DFT results

Formula	Symmetry	Method	Result
Cu2MnAlSe4	I-42m	r2SCAN meta-GGA	mean Cu Bader volume 14.9 Å3; mean Mn Bader volume 14.7 Å3; mean Al Bader volume 6.5 Å3; mean Se Bader volume 31.3 Å3
Cs4CdNi3F12	R-3m	r2SCAN+U	mean Cs Bader volume 31.5 Å3; mean Cd Bader volume 14.1 Å3; mean Ni Bader volume 8.8 Å3; mean F Bader volume 14.0 Å3
C17H16O	P21	r2SCAN+rVV10	mean C Bader volume 10.1 Å3; mean H Bader volume 6.4 Å3; mean O Bader volume 14.0 Å3
Pd3PtAu4	I4/mmm	r2SCAN meta-GGA	mean Pd Bader volume 15.0 Å3; mean Pt Bader volume 17.1 Å3; mean Au Bader volume 16.9 Å3
CaCuF4	I41/a	r2SCAN+U	mean Ca Bader volume 11.1 Å3; mean Cu Bader volume 11.1 Å3; mean F Bader volume 13.6 Å3
TiAuZn	P-62m	r2SCAN meta-GGA	mean Ti Bader volume 11.1 Å3; mean Au Bader volume 22.9 Å3; mean Zn Bader volume 14.3 Å3
US2I2	C2/m	r2SCAN+rVV10	mean U Bader volume 20.0 Å3; mean S Bader volume 28.2 Å3; mean I Bader volume 46.2 Å3
wurtzite-derived Mg2SbN3	-	r2SCAN meta-GGA	mean Mg Bader volume 5.4 Å3; mean Sb Bader volume 13.9 Å3; mean N Bader volume 18.8 Å3
Y5AgAu2	I4/mcm	r2SCAN meta-GGA	mean Y Bader volume 19.4 Å3; mean Ag Bader volume 39.8 Å3; mean Au Bader volume 35.9 Å3
HfMoCu	P4/nmm	r2SCAN meta-GGA	mean Hf Bader volume 14.3 Å3; mean Mo Bader volume 18.7 Å3; mean Cu Bader volume 15.3 Å3
Sr4Co3C5	P-1	r2SCAN meta-GGA	mean Sr Bader volume 19.4 Å3; mean Co Bader volume 20.0 Å3; mean C Bader volume 15.7 Å3
YTaNi2Sn2	Pmn21	r2SCAN meta-GGA	mean Y Bader volume 15.3 Å3; mean Ta Bader volume 16.8 Å3; mean Ni Bader volume 17.2 Å3; mean Sn Bader volume 24.9 Å3
Sc5TeSe5	C2/m	r2SCAN meta-GGA	mean Sc Bader volume 11.4 Å3; mean Te Bader volume 34.5 Å3; mean Se Bader volume 32.1 Å3
SrGdAl3O7 melilite	Cmm2	r2SCAN meta-GGA	mean Sr Bader volume 16.9 Å3; mean Gd Bader volume 15.0 Å3; mean Al Bader volume 3.5 Å3; mean O Bader volume 16.4 Å3
FrTlH	R-3m	r2SCAN+rVV10	mean Fr Bader volume 44.9 Å3; mean Tl Bader volume 35.7 Å3; mean H Bader volume 14.0 Å3
La2Co5Zn12	R-3m	r2SCAN meta-GGA	mean La Bader volume 21.5 Å3; mean Co Bader volume 13.5 Å3; mean Zn Bader volume 15.0 Å3
SrMg11Ni	C2/m	r2SCAN meta-GGA	mean Sr Bader volume 22.3 Å3; mean Mg Bader volume 16.3 Å3; mean Ni Bader volume 68.9 Å3
Sc6Rh2Al	Immm	r2SCAN meta-GGA	mean Sc Bader volume 14.8 Å3; mean Rh Bader volume 30.6 Å3; mean Al Bader volume 36.1 Å3
Pb2Pa2S7	Imm2	r2SCAN meta-GGA	mean Pb Bader volume 24.0 Å3; mean Pa Bader volume 18.5 Å3; mean S Bader volume 24.3 Å3
YMgNi10	Pmmm	r2SCAN meta-GGA	mean Y Bader volume 13.9 Å3; mean Mg Bader volume 6.0 Å3; mean Ni Bader volume 13.4 Å3
Ca6Sb3P	P21/c	r2SCAN+rVV10	mean Ca Bader volume 16.6 Å3; mean Sb Bader volume 61.0 Å3; mean P Bader volume 44.2 Å3
Mg2Ag3Zn2	C2/m	r2SCAN meta-GGA	mean Mg Bader volume 6.1 Å3; mean Ag Bader volume 23.7 Å3; mean Zn Bader volume 16.9 Å3
Ti6VMn2	C2/m	r2SCAN meta-GGA	mean Ti Bader volume 14.7 Å3; mean V Bader volume 15.2 Å3; mean Mn Bader volume 19.6 Å3
HfNiIr	P63/mmc	r2SCAN meta-GGA	mean Hf Bader volume 11.8 Å3; mean Ni Bader volume 12.7 Å3; mean Ir Bader volume 19.6 Å3